We ran RPA@PBEsol on Mn2FeZn (P4/mmm) (remark: doubtful: it includes the strain energy of another functional's geometry) and found that its energy of formation is 0.13 eV/atom.

When CaAl$_2$P$_2$ (R-3m) is calculated with HSE06, the energy of formation is -0.84 eV/atom.

We ran r2SCAN+rVV10 on Zn3Al2 (I4/mmm) (remark: doubtful: it includes the strain energy of another functional's geometry) and found that its energy of formation is 0.04 eV/atom.

When In$_5$SnSb$_3$Te (P1) is calculated with LDA (remark: doubtful: it includes the strain energy of another functional's geometry), the energy of formation is -0.10 eV/atom.

We ran SCAN+rVV10 on In$_2$PtAg (P4/mmm) and found that its energy of formation is -0.21 eV/atom.

When CsCa4As3 (P4/mmm) is calculated with LDA (remark: doubtful: it includes the strain energy of another functional's geometry), the energy of formation is -0.94 eV/atom.

We ran PBEsol on BaVZnF$_6$ (P312) and found that its energy of formation is -2.86 eV/atom.

We ran BEEF-vdW on ordered Sr$_{1.5}$Ca$_{0.5}$Li (P4/mmm) and found that its energy of formation is 0.02 eV/atom.

We ran r²SCAN on half-Heusler LiMgAs and found that its energy of formation is -0.91 eV/atom.

When Sn$_2$GePb$_7$ (R3m) is calculated with WC (remark: doubtful: it includes the strain energy of another functional's geometry), the energy of formation is 0.28 eV/atom.

When SrPtAl3 (I4mm) is calculated with PBEsol, the energy of formation is -0.66 eV/atom.

When ordered PtSe$_{0.75}$S$_{0.25}$ (I-42m) is calculated with optB88-vdW, the energy of formation is -0.24 eV/atom.